formula, symmetry, case, method, result
Co2PtNi, I4/mmm, -2% biaxial strain in the (100) plane, AM05, theoretical energy band gap 0.00 eV
B2 ruthenium monoaluminide, "Pm-3m, No. 221", -, r²SCAN+rVV10, density of states within about 0.2 eV of the Fermi energy 0.742 states/eV per atom; mean magnitude of the group velocity on the Fermi surface 5.918 10⁵ m/s
KLa2NbO6, C2/m, +3% biaxial strain in the (010) plane, HSE06, unit cell dimension a 13.13 Å; lattice parameter b 5.710 Å; unit-cell parameter c 9.171 Å; D_calc 5.088 g/cm3; average nearest-neighbor distance 2.138 Å; shortest bond length from La to its first coordination sphere 2.338 Å
K₃RbBeAs₂, "R3m, No. 160", -, r²SCAN, conduction-band effective mass 0.29 m0
Cs₃Ag₃P₂, "R-3m, No. 166", -, r²SCAN, harmonic mean of the directional hole effective masses 1.098 m0
Al6GaP4As3, R3m, -, r²SCAN, frequency of the lowest Γ-point optical mode (negative values denote imaginary frequencies) 46.20 cm^-1
MgZnSe₂, "R-3m, No. 166", -, PET-MAD-S 1.6 (machine-learned potential), formation energy -0.98 eV/atom
AgZn₂AlSeS₃, "Cm, No. 8", -, r²SCAN, formation energy -0.91 eV/atom